Calculated properties

Au₂CuLa in Cmcm, No. 63 by GGA-PBEsol → formation energy -0.5 eV/atom